Calculated properties

Within r²SCAN-D4//ωB97X-D3(BJ), the gas-phase dissociative electron attachment e⁻ + CHF2CN → CHF2 + CN⁻ (parent molecule: difluoroacetonitrile) (remark: not checked against measurements) is found to have a reaction threshold energy from thermochemistry at 0 K of 0.82 eV.
the aqueous conversion of [Co(HPO4)(H2O)5]⁺ (octahedral, singlet, ligand bound by 1 phosphoryl O, protonated at phosphoryl O) to [Co(H2PO4)(OH)(H2O)4]⁺ (octahedral, quintet, ligand bound by 1 phosphoryl O, protonated at phosphoryl O ×2) (balanced by liquid water; ligand, in any protonation state: phosphate) was studied in r²SCAN-D4/SMD//B3LYP-D4 with no outer waters (remark: not checked against measurements), where its ΔG°(25 °C) equals 7.5 kJ/mol.
Mo on Nb's site at the top of the slip by 1/2[1-11] on (110) in Nb (Im-3m) was studied in r2SCAN (remark: not checked against measurements), where its segregation energy at the site closest to the fault plane (negative = bound) equals 0.211 eV, its minimum segregation energy among sites near the fault, negative if attractive equals -0.003 eV and its Δγ per 1% of sites (dilute random solution estimate) equals 10.1 mJ/m².
brookite TiO2 with 1 Al for Ti and 1 Sb for Ti in 16 formula units (stress-free P1 structure, lowest-energy arrangement identified) was studied in r²SCAN+rVV10 (remark: not checked against measurements; the brookite cell's phonons weren't tested), where its smallest lattice constant equals 5.128 Å, its second-longest lattice constant equals 5.440 Å, its length of the longest cell axis equals 9.161 Å, its formula unit volume Vfu equals 31.94 Å^3 and its max. displacement from ideal site equals 0.13 Å.
Within r2SCAN, interstitial H in amorphous In-Ga-Zn-O with an In:Ga:Zn atomic ratio of 1:3:6 (remark: a learned potential made the glass; not checked against measurements; in r2SCAN it would probably ionise first at some sites) is found to have a site-to-site standard deviation of the lowest H hopping barrier, metal-to-metal hops, q = -1 of 0.37 eV.
O vacancy near the amorphous HfO2/amorphous InGaZn4O7 interface (0.9 Å into the amorphous InGaZn4O7 from interface 2, total charge 0, reaction: the O vacancy + H2 → 2 H on its cations) was studied in HISS (remark: one path at one site in one model; an end point may not be fully relaxed; more than one step, with one saddle converged; not checked against measurements), where its Ea (forward) equals 0.51 eV and its back-reaction barrier, Eb,rev equals 1.05 eV.
Within RPBE ΔSCF on r²SCAN+rVV10 geometries, a W atom (in Cl3OW; bonded to O and 3 Cl, and to 2 Ru and Al of the surface) of reacted WOCl4 (split into Cl3OW (on Al and Ru) and Cl (on Al and Ru)) on clean RuAl(110) surface (areal coverage of 1.00 per square nanometer) (remark: its lab check passed, but had no case like this; its calibration, in a metal, may not carry over; other products may be lower; less sure for a transition metal in a compound) is found to have a W 4f7/2 binding energy (referenced to the Fermi level, calibrated to one measured line) of 32.83 eV.
Br on O's site in Zn2SnO4 (P4122) (on the 8d site with 3 Zn + 1 Sn neighbours at a mean 2.04 Å, in the growth that favours it most, with chemical potentials relative to the elements of -1.33 eV for Br and -2.81 eV for O) was studied in r²SCAN with HSE06 band edges + a hydrogenic model with r²SCAN's band mass (remark: not converged with the cell's size; not checked against measurements), where its E_f(q = 0, EF = E_VBM) equals 2.33 eV.
Within r2SCAN, an O vacancy with extra NH, near the a-HfO2/a-In2O3 interface (at a depth of 1.0 Å in amorphous HfO2 from interface 1) (remark: one site in one model; a metastable level in HSE06; the passivant doesn't stay bonded at the defect; the same calculation in HSE06 missed its lab check) is found to have a thermodynamic charge-state transition energy (+2/+1) measured from the valence band top of amorphous In2O3 of 0.55 eV.
the gas-phase dissociation TaCl5(SMe2) → TaCl5 + Me2S was studied in B2GP-PLYP-D3(BJ)//ωB97X-D3(BJ) (remark: not checked against measurements), where its BDE at 0 K equals 1.09 eV.
A Na-for-Ge substitution (NaGe) in ordered Ge0.25Si0.75 (P-4m2, tetragonal) (ordered alloy) was studied in DD-RSH-CAM (remark: a further charge may be stable; this method missed its lab check), where its most positive thermodynamically stable charge state equals 1 e.
Within PBEsol on rescaled r²SCAN geometries, an unsupported (001) film with a thickness of 0.59 nm, made of AsNb (I41md, tetragonal) (4-atomic-layer asymmetric slab, ordered H adsorption on the Nb-terminated top side at 8.3 × 10¹⁴ atoms/cm², 300 K, conduction along the high-conductance in-plane <100> axis) (remark: not checked against measurements; functionals differ widely on its moments) is found to have a Sharvin conductance per unit width with EF shifted by -0.2 eV of 4.17 G₀/nm, a Sharvin conductance per unit width with EF shifted by -0.1 eV of 5.13 G₀/nm, a Sharvin conductance per unit width with EF shifted by +0.1 eV of 4.19 G₀/nm and a Sharvin conductance per unit width with EF shifted by +0.2 eV of 2.67 G₀/nm.
Within HISS, a Cd-for-Si substitution (CdSi) in 4H-CSi (P63mc, hexagonal) (at the h site of Si, total magnetic moment 1 μ_B for q = -1 and 0 μ_B for q = -2) (remark: such barriers missed their lab check, and real ones can be far lower) is found to have a height of the crossing point above the initial-state minimum in the configuration coordinate diagram, electron capture at q = -1 of 1.39 eV, a nonradiative electron capture barrier in the Marcus approximation, charge state -1 before capture of 1.70 eV and an Eb (Marcus), hole capture, q = -2 of 1.05 eV.
the reaction Mo(NH)(OH)Cl* → Mo(OH)Cl* + NH* on Mo/N-terminated β-Mo2N(001) was studied in harmonic transition-state theory on rev-vdW-DF2 (remark: this method missed its lab check on barriers; a much lower path may exist), where its log10(k1/s⁻¹), forward step, T = 200 °C equals -0.6, its log10(k1/s⁻¹), forward step, T = 300 °C equals 1.6, its log10(k1/s⁻¹), forward step, T = 400 °C equals 3.3 and its log10 of the reverse rate constant in s⁻¹ at 300 °C, per site at unit coverages equals 2.0.
Within HSE06, a Be-for-Hf substitution (BeHf) in baddeleyite-type HfO2 (ground-state structure at each charge state q) (remark: not checked against measurements) is found to have an Ω_rel for q = -2 with EF at the valence-band maximum of 3.9 Å^3, a relaxation volume at charge -2, Fermi level at the bottom of the conduction band of 3.8 Å^3, a dE_f/dε_∥ ((001) biaxial strain, tension positive, charge state -2, EF = E_VBM) of -79 meV/% and a first derivative of the defect formation energy with respect to tensile strain, [100] uniaxial stress, q = -2, Fermi level pinned at the top of the valence band of -113 meV/%.
A Sn-for-Si substitution (SnSi) in β-N4Si3 (charge -1, spin 1/2, about Cs symmetry, nucleus: Si with 4 N at 1.71 to 1.73 Å, 5.88 Å from the atom with the most spin, mean of 2 alike) was studied in PBEsol on HSE06 geometries (remark: this charge is never the stable one), where its Voronoi spin population of the atom equals 0.003 electrons.
Within RPA+rSE@PBEsol//r²SCAN+rVV10, SiMe3Cl adsorbed on dried amorphous SiO2, with strained, exposed Si and 1.4 free OH per nm² (coverage 0.69 per nm², intact) (remark: not checked against measurements; one small patch, and a learned potential made the glass; the surface is metastable, as it has a lower form) is found to have an electronic adsorption energy ΔE_ads, exothermic negative of -0.64 eV.
the gas-phase dissociative ionization e⁻ + Co(C2H4)2 → Co(C2H4) + C2H4⁺ + 2 e⁻ was studied in CCSD(T)//ωB97X-D3(BJ) (remark: not checked against measurements; a ground state's spin is unsure), where its reaction threshold energy from thermochemistry at 0 K equals 12.42 eV.
A Zn atom (neighbours O at 1.94, 2.04, 2.10 and 2.10 Å; nearest metal Ga at 2.81 Å; 3.31 Å from the defect) at an O vacancy holding one H (charge 0; as H on metal; the missing O was bonded to 2 In and 1 Ga; nearest metals Ga at 1.9 Å, In at 2.0 Å, In at 2.3 Å, Ga at 3.3 Å and Zn at 3.4 Å) in a-InGaZnO (In:Ga:Zn = 3:2:1) was studied in LAK on r²SCAN geometries (remark: not checked against measurements; a learned potential made the glass; it may ionize in a larger cell; the isotropic part lacks core polarization; this form is never the stable one in HSE06), where its ⁶⁷Zn isotropic hyperfine parameter A_iso equals 47.4 MHz, its zinc-67 principal hyperfine parameter A of smallest magnitude equals 41.1 MHz, its intermediate-magnitude principal component of the zinc-67 hyperfine interaction equals 42.6 MHz and its principal value of A(⁶⁷Zn) with the largest magnitude equals 58.6 MHz.
An O atom (neighbours Zn at 2.05 Å (which has 6 O), In at 2.11 Å (5 O), In at 2.15 Å (5 O), In at 2.25 Å (6 O)) in amorphous In-Ga-Zn oxide (In:Ga:Zn = 4:1:1) (defect-free, quenched sample 1) was studied in LAK ΔSCF on r²SCAN geometries (remark: not checked against measurements; a learned potential made the glass), where its O 1s chemical shift in binding energy, referenced to the average of all O sites in the defect-free film equals -0.33 eV.
An O atom (bonded to 2 Ga and 1 Zn at 1.82 to 2.06 Å) in InGaZnO4 with an amorphous structure (sample 4, generated by quenching, no defect introduced) was studied in r²SCAN with semicore states (remark: such values missed their lab check; a learned potential made the glass), where its ¹⁷O quadrupole coupling C_Q (eQV_zz/h) equals 4.91 MHz.
Within r²SCAN+rVV10, Ge-substituted Hf0.5Zr0.5O2 with the tetragonal P42/nmc structure and an Ge cation fraction of 6.25% (fully relaxed Hf15Zr15Ge2O64 supercell, one special quasi-random structure) is found to have an effective number of nearest neighbors of O of 3.0 and a mean bond length around O of 2.097 Å.
Within r2SCAN, a C-for-Zr substitution (CZr) in ordered Hf0.5Zr0.5O2 (P21, monoclinic) (ordered alloy) is found to have a net atomic charge of C from Bader analysis, defect charge state +4 of 2.34 e, a net atomic charge of C from Bader analysis, defect charge state +3 of 2.31 e, a net atomic charge of C from Bader analysis, defect charge state 0 of 2.32 e, a net atomic charge of C from Bader analysis, defect charge state -2 of 1.21 e, a net atomic charge of C from Bader analysis, defect charge state -3 of 0.62 e and a net atomic charge of C from Bader analysis, defect charge state -4 of 0.24 e.
inward diffusion of B at the Ru(0001) surface (1.7 B atoms/nm², from its most stable site up to 2.15 Å deep to that 2.15 to 4.3 Å deep) was studied in r²SCAN+rVV10 + harmonic transition-state theory on rescaled rev-vdW-DF2 geometries and vibrations (remark: not checked against measurements), where its log₁₀[k(200 °C)/s⁻¹] equals -16.3, its log₁₀[k(300 °C)/s⁻¹] equals -11.2 and its log₁₀[k(400 °C)/s⁻¹] equals -7.6.
Within ωB97M-V//ωB97X-D3(BJ), gaseous [InBr3]2 (name: indium tribromide dimer) is found to have an In-centred 5s character of the orbital holding the additional electron in the structurally relaxed anion of 41 %, a Br-centred 4p character of the orbital holding the additional electron in the structurally relaxed anion of 40 %, an In-centred 5p character of the orbital holding the additional electron in the structurally relaxed anion of 14 %, a proportion of the added electron's orbital lying outside the occupied shells of the free atoms at the optimized anion geometry of 5 % and an RMS radius of the excess-electron orbital in the relaxed anion of 2.4 Å.
Within r²SCAN+rVV10, the reaction Si-C + NH3 → Si-NH2 + H-C of one molecule with one Si-C bond in Si42C10O64 model of amorphous silicon oxycarbide containing 9 at.% carbon and no hydrogen (reaction at Si having 3 Si–O and 1 Si–C bonds, cleaving a representative 1.97 Å bond to C that is 4-fold coordinated by Si at 100°, 110° and 111° to the cleaved bond) (remark: the glass is a bond-switching model; rough, as the saddle's unstable mode wasn't resolved) is found to have a ΔZPE‡ relative to the separated gas molecule and glass host of 0.20 eV.
The etch step *AlH + *H → AlH2(g) (the Al is an adatom, and takes H from the terrace) on Al(111) with a terrace H density of 0.9 per nm² (1.10 nm² slab cell) was studied in rev-vdW-DF2//r²SCAN+rVV10 (remark: not checked against measurements; the open-shell product is less sure), where its desorption energy of the gaseous reaction product equals 2.32 eV.
Within scalar-relativistic r²SCAN, the isolated neutral Ti–Ge diatomic system (lowest-lying electronic state obtained) is found to have a ΔE from the lowest to the next-lowest electronic configuration found at R = 1.4 Å of 0.52 eV, a ΔE from the lowest to the next-lowest electronic configuration found at R = 1.5 Å of 0.02 eV, a ΔE from the lowest to the next-lowest electronic configuration found at R = 1.6 Å of 0.28 eV, a ΔE from the lowest to the next-lowest electronic configuration found at R = 1.8 Å of 0.29 eV and a ΔE from the lowest to the next-lowest electronic configuration found at R = 2.2 Å of 0.02 eV.
Within r²SCAN with semicore states, an In atom (bonded to 6 O at 2.10 to 2.49 Å) in amorphous In-Zn oxide (In:Zn = 1:1) (defect-free, quenched sample 3) (remark: such values missed their lab check, which had only other elements; a learned potential made the glass) is found to have a ¹¹⁵In quadrupolar coupling constant C_Q of -245 MHz.
zinc blende AlN with Nd on 33.3% of the cation sites (stress-free, one quasi-random Al32Nd16N48 cell) was studied in r²SCAN+rVV10 (remark: not checked against measurements), where its energy referenced to the wurtzite polymorph equals 63.2 meV per formula unit.
the junction with 4 atomic layers of NaCl-type TaN(001) between two hcp Ru(0001) electrodes (bottom-to-top order, 15:10:15 commensurate interface supercell (surface cells per layer), max. strain 1.8%, layer-to-layer twist of close-packed rows 4°, then 4°) was studied in r2SCAN (remark: this method missed its lab check; an idealized interface), where its work of adhesion between the TaN and the upper Ru equals 3.80 J m-2.
the reaction MoHCp(CO)3* + H* → MoH(CO)3* + CpH* on Mo(110) was studied in harmonic transition-state theory on RPBE//rev-vdW-DF2 (remark: only an estimate, as no saddle converged; further bonds break past the saddle), where its log10 of the forward rate constant in site⁻¹ s⁻¹ at 200 °C and unit coverages equals -28.9, its log10 of the forward rate constant in site⁻¹ s⁻¹ at 300 °C and unit coverages equals -21.4, its log10 of the forward rate constant in site⁻¹ s⁻¹ at 400 °C and unit coverages equals -16.2 and its log10 of the reverse rate constant in s⁻¹ at 300 °C, per site at unit coverages equals -15.6.